Calculated properties

With ωB97X-D3(BJ), we obtain for the first-order saddle point on the gas-phase protolysis pathway from Ni(CH2CHCH2)2 + HI to Ni(CH2CHCH2)I + CH3CHCH2 (singlet pathway) a Ni-C distance (breaking bond) of 1.98 Å, a Ni-C Mayer bond order (breaking bond) of 1.67, a H-I distance (breaking bond) of 1.85 Å, a H-I Mayer bond order (breaking bond) of 0.49, a Ni-I distance (forming bond) of 2.66 Å and a Ni-I Mayer bond order (forming bond) of 0.52.